DFT results

When Ta2Nb3V in #166 is calculated with DFT-LDA (remark: doubtful: it includes the strain energy of another functional's geometry), the enthalpy of mixing ΔH_mix from the Fd-3m end members TaV2 and TaNb2 is 21.23 meV per atom.